amorphous InGaZnO4 (cooled at 3 K/ps), In atom (bonded to 6 O; 3.66 Å from the defect) at interstitial H (charge -1; as H on metal; nearest metals Zn at 1.8 Å, In at 2.0 Å, Zn at 2.1 Å, Ga at 3.1 Å and Ga at 3.4 Å) | r2SCAN (remark: not checked against measurements; a learned potential made the glass; usually not the lowest form at this charge; includes a lasting rearrangement of the glass; without the cell's charged background, about 0.2 eV higher per unit of positive charge; with the core hole its sign may differ) | initial-state In 1s binding-energy shift (relative to its element's mean in the defect-free film) -0.14 eV | initial-state In 1s binding-energy shift (relative to the same atom without the defect) -0.28 eV
amorphous In-Ga-Zn oxide (In:Ga:Zn = 3:1:1), In atom (bonded to 5 O; to 6 O without the defect; 3.75 Å from the defect) at an O vacancy holding two H (charge +2; as one H on metal and a hydroxyl; the missing O was bonded to 3 In and 1 Ga; nearest metals Ga at 1.7 Å, In at 2.3 Å, In at 2.6 Å, In at 2.9 Å and In at 3.3 Å) | r2SCAN (remark: not checked against measurements; a learned potential made the glass; without the cell's charged background, about 0.2 eV higher per unit of positive charge; with the core hole its sign may differ) | initial-state In 1s binding-energy shift (relative to its element's mean in the defect-free film) 0.05 eV | initial-state In 1s binding-energy shift (relative to the same atom without the defect) -0.17 eV
amorphous InGaZnO_x (In/Ga/Zn molar ratio 2/1/1), In atom (neighbours O at 2.09, 2.12, 2.21 and 2.23 Å; H at 1.74 Å; nearest metal Zn at 3.28 Å; 1.74 Å from the defect) at interstitial H (charge -1; as H on metal; nearest metals In at 1.7 Å, Zn at 2.3 Å, Ga at 3.0 Å, In at 3.4 Å and In at 3.4 Å) | r2SCAN (remark: not checked against measurements; a learned potential made the glass; usually not the lowest form at this charge; without the cell's charged background, about 0.2 eV higher per unit of positive charge; with the core hole its sign may differ) | initial-state In 1s binding-energy shift (relative to its element's mean in the defect-free film) -0.29 eV | initial-state In 1s binding-energy shift (relative to the same atom without the defect) -0.75 eV
amorphous oxide of In and Ga in the atomic ratio 3:1, In atom (bonded to 5 O; 3.77 Å from the defect) at an O vacancy holding two H (charge +2; as one H on metal and a hydroxyl; the missing O was bonded to 2 In and 2 Ga; nearest metals Ga at 2.0 Å, In at 2.2 Å, Ga at 2.2 Å, In at 2.7 Å and Ga at 3.4 Å) | r2SCAN (remark: not checked against measurements; a learned potential made the glass; without the cell's charged background, about 0.2 eV higher per unit of positive charge; with the core hole its sign may differ) | initial-state In 1s binding-energy shift (relative to its element's mean in the defect-free film) -0.03 eV | initial-state In 1s binding-energy shift (relative to the same atom without the defect) 0.07 eV
amorphous InGaZnO_x (In/Ga/Zn molar ratio 3/1/2), In atom (bonded to 6 O; 2.79 Å from the defect) at an O vacancy holding one H (charge -1; as H on metal; the missing O was bonded to 3 In and 1 Zn; nearest metals In at 1.7 Å, In at 2.1 Å, In at 2.5 Å, In at 2.7 Å and Zn at 3.7 Å) | r2SCAN (remark: not checked against measurements; a learned potential made the glass; it may ionize in a larger cell; metals trap two of the electrons, and in HSE06 such forms are almost never as stable as charge +1; without the cell's charged background, about 0.2 eV higher per unit of positive charge; with the core hole its sign may differ) | initial-state In 1s binding-energy shift (relative to its element's mean in the defect-free film) -0.12 eV | initial-state In 1s binding-energy shift (relative to the same atom without the defect) 0.43 eV
amorphous oxide of In and Zn in the atomic ratio 1:1, In atom (bonded to 4 O and 1 H; to 5 O without the defect; 1.79 Å from the defect) at interstitial H (charge -1; as H on metal; nearest metals Zn at 1.7 Å, In at 1.8 Å, Zn at 2.7 Å, Zn at 2.8 Å and Zn at 2.8 Å) | r2SCAN (remark: not checked against measurements; a learned potential made the glass; usually not the lowest form at this charge; without the cell's charged background, about 0.2 eV higher per unit of positive charge; with the core hole its sign may differ) | initial-state In 1s binding-energy shift (relative to its element's mean in the defect-free film) 0.27 eV | initial-state In 1s binding-energy shift (relative to the same atom without the defect) -0.29 eV
amorphous InGaZnO_x (In/Ga/Zn molar ratio 4/2/3), In atom (neighbours O at 2.15, 2.17, 2.27, 2.28 and 2.31 Å; H at 1.80 Å; nearest metal In at 3.04 Å; 1.8 Å from the defect) at interstitial H (charge -1; as H on metal; nearest metals In at 1.8 Å, Zn at 2.3 Å, In at 2.8 Å, Zn at 3.0 Å and Zn at 3.1 Å) | r2SCAN (remark: not checked against measurements; a learned potential made the glass; usually not the lowest form at this charge; without the cell's charged background, about 0.2 eV higher per unit of positive charge; with the core hole its sign may differ) | initial-state In 1s binding-energy shift (relative to its element's mean in the defect-free film) 0.04 eV | initial-state In 1s binding-energy shift (relative to the same atom without the defect) 0.06 eV
amorphous InGaZnO_x (In/Ga/Zn molar ratio 10/1/1), In atom (bonded to 5 O; 3.64 Å from the defect) at an O vacancy holding two H (charge +2; as one H on metal and a hydroxyl; the missing O was bonded to 3 In; nearest metals In at 1.8 Å, In at 2.3 Å, In at 2.3 Å, In at 3.2 Å and In at 3.6 Å) | r2SCAN (remark: not checked against measurements; a learned potential made the glass; without the cell's charged background, about 0.2 eV higher per unit of positive charge; with the core hole its sign may differ) | initial-state In 1s binding-energy shift (relative to its element's mean in the defect-free film) 0.26 eV | initial-state In 1s binding-energy shift (relative to the same atom without the defect) 0.18 eV
amorphous In₂O₃, In atom (bonded to 5 O; 3.91 Å from the defect) at interstitial H (charge -1; as a hydroxyl; nearest metals In at 2.6 Å, In at 2.6 Å, In at 2.8 Å, In at 2.9 Å and In at 3.0 Å) | r2SCAN (remark: not checked against measurements; a learned potential made the glass; it may ionize in a larger cell; metals trap two of the electrons, and in HSE06 such forms are almost never as stable as charge +1; includes a lasting rearrangement of the glass; without the cell's charged background, about 0.2 eV higher per unit of positive charge; with the core hole its sign may differ) | initial-state In 1s binding-energy shift (relative to its element's mean in the defect-free film) 0.23 eV | initial-state In 1s binding-energy shift (relative to the same atom without the defect) 0.10 eV
amorphous InGaZnO_x (In/Ga/Zn molar ratio 4/1/1), In atom (bonded to 5 O; 3.55 Å from the defect) at an O vacancy holding two H (charge +2; as one H on metal and a hydroxyl; the missing O was bonded to 2 In, 1 Ga and 1 Zn; nearest metals In at 1.6 Å, Ga at 2.4 Å, In at 2.5 Å, Zn at 2.8 Å and In at 3.7 Å) | r2SCAN (remark: not checked against measurements; a learned potential made the glass; without the cell's charged background, about 0.2 eV higher per unit of positive charge; with the core hole its sign may differ) | initial-state In 1s binding-energy shift (relative to its element's mean in the defect-free film) 0.06 eV | initial-state In 1s binding-energy shift (relative to the same atom without the defect) -0.01 eV
amorphous InGaZnO_x (In/Ga/Zn molar ratio 1/3/2), In atom (bonded to 5 O; 3.41 Å from the defect) at interstitial H (charge +1; as a hydroxyl; nearest metals Ga at 2.5 Å, Zn at 2.6 Å, Zn at 2.6 Å, Zn at 2.7 Å and Zn at 2.7 Å) | r2SCAN (remark: not checked against measurements; a learned potential made the glass; without the cell's charged background, about 0.2 eV higher per unit of positive charge; with the core hole its sign may differ) | initial-state In 1s binding-energy shift (relative to its element's mean in the defect-free film) 0.39 eV | initial-state In 1s binding-energy shift (relative to the same atom without the defect) 0.05 eV
amorphous In-Ga-Zn oxide (In:Ga:Zn = 5:1:3), In atom (bonded to 6 O; 3.97 Å from the defect) at an O vacancy holding one H (charge +1; as H on metal; the missing O was bonded to 1 Ga and 2 Zn; nearest metals Ga at 1.9 Å, Zn at 2.0 Å, Zn at 2.3 Å, In at 3.0 Å and Ga at 3.4 Å) | r2SCAN (remark: not checked against measurements; a learned potential made the glass; without the cell's charged background, about 0.2 eV higher per unit of positive charge; with the core hole its sign may differ) | initial-state In 1s binding-energy shift (relative to its element's mean in the defect-free film) -0.32 eV | initial-state In 1s binding-energy shift (relative to the same atom without the defect) 0.03 eV
amorphous oxide of In and Ga in the atomic ratio 1:1, In atom (bonded to 6 O; 3.53 Å from the defect) (the lower in shift of 2 such) at interstitial H (charge -1; as H on metal; nearest metals Ga at 1.6 Å, In at 1.8 Å, Ga at 3.3 Å, In at 3.3 Å and In at 3.5 Å) | r2SCAN (remark: not checked against measurements; a learned potential made the glass; usually not the lowest form at this charge; includes a lasting rearrangement of the glass; without the cell's charged background, about 0.2 eV higher per unit of positive charge; with the core hole its sign may differ) | initial-state In 1s binding-energy shift (relative to its element's mean in the defect-free film) -0.44 eV | initial-state In 1s binding-energy shift (relative to the same atom without the defect) -0.13 eV
amorphous In-Ga-Zn oxide (In:Ga:Zn = 2:1:2), In atom (bonded to 5 O and 1 H; to 6 O without the defect; 1.88 Å from the defect) at an O vacancy holding two H (charge 0; as two H on metals; the missing O was bonded to 3 In and 1 Ga; nearest metals Ga at 1.9 Å, In at 2.3 Å, In at 2.6 Å, In at 2.6 Å and Ga at 3.3 Å) | r2SCAN (remark: not checked against measurements; a learned potential made the glass; with the core hole its sign may differ) | initial-state In 1s binding-energy shift (relative to its element's mean in the defect-free film) 0.25 eV | initial-state In 1s binding-energy shift (relative to the same atom without the defect) 0.64 eV
amorphous oxide of In and Zn in the atomic ratio 1:2, In atom (with a share of the trapped electrons; neighbours O at 2.14, 2.16, 2.21 and 2.21 Å; H at 2.37 Å; nearest metal In at 3.00 Å; 2.37 Å from the defect) at an O vacancy holding one H (charge -1; as H on metal; the missing O was bonded to 2 In and 2 Zn; nearest metals Zn at 1.9 Å, Zn at 2.0 Å, In at 2.2 Å, In at 2.4 Å and Zn at 3.3 Å) | r2SCAN (remark: not checked against measurements; a learned potential made the glass; it may ionize in a larger cell; metals trap two of the electrons, and in HSE06 such forms are almost never as stable as charge +1; without the cell's charged background, about 0.2 eV higher per unit of positive charge; with the core hole its sign may differ) | initial-state In 1s binding-energy shift (relative to its element's mean in the defect-free film) 0.41 eV | initial-state In 1s binding-energy shift (relative to the same atom without the defect) 0.71 eV
amorphous InGaZnO_x (In/Ga/Zn molar ratio 2/2/1), In atom (bonded to 6 O; to 5 O without the defect; 3.84 Å from the defect) at interstitial H (charge +1; as a hydroxyl; nearest metals Zn at 2.4 Å, Zn at 2.6 Å, In at 2.7 Å, In at 2.7 Å and In at 2.8 Å) | r2SCAN (remark: not checked against measurements; a learned potential made the glass; without the cell's charged background, about 0.2 eV higher per unit of positive charge; with the core hole its sign may differ) | initial-state In 1s binding-energy shift (relative to its element's mean in the defect-free film) 0.03 eV | initial-state In 1s binding-energy shift (relative to the same atom without the defect) -0.24 eV